Simulation summary

crystal & space group & method & remark & energy of mixing from Ta2O5 and Nb2O5 in the Pmmn structure [meV/atom] \\
\hline
TaNbO5 & Pmn2_1, no. 31 & DFT-PBE & doubtful: it includes the strain energy of another functional's geometry & 2.224 \\